DFT results

We ran r²SCAN on SrPt₃Al₅ [Cmcm, no. 63] and found that its 5d orbital population per Pt atom (occupied states) is 9.1, its centroid of the occupied Pt 5d PDOS (EF = 0) is -4.10 eV, its 3p orbital population per Al atom (occupied states) is 2.3 and its centroid of the occupied Al 3p PDOS (EF = 0) is -3.85 eV. We ran r²SCAN on MnIrGe [P-62m] and found that its 3d orbital population per Mn atom (occupied states) is 5.5, its centroid of the occupied Mn 3d PDOS (EF = 0) is -3.40 eV, its 5d orbital population per Ir atom (occupied states) is 8.1, its centroid of the occupied Ir 5d PDOS (EF = 0) is -3.64 eV, its 4s orbital population per Ge atom (occupied states) is 1.5 and its centroid of the occupied Ge 4s PDOS (EF = 0) is -9.87 eV. We ran r²SCAN on elpasolite Cs₂KCuF₆ and found that its 2p orbital population per F atom (occupied states) is 5.7 and its centroid of the occupied F 2p PDOS (E_VBM = 0) is -1.48 eV. We ran r²SCAN on HfPd₂Al₅ [I4/mmm, no. 139] and found that its 5d orbital population per Hf atom (occupied states) is 3.6, its centroid of the occupied Hf 5d PDOS (EF = 0) is -2.56 eV, its 4d orbital population per Pd atom (occupied states) is 9.3, its centroid of the occupied Pd 4d PDOS (EF = 0) is -4.33 eV, its 3p orbital population per Al atom (occupied states) is 2.1 and its centroid of the occupied Al 3p PDOS (EF = 0) is -4.11 eV.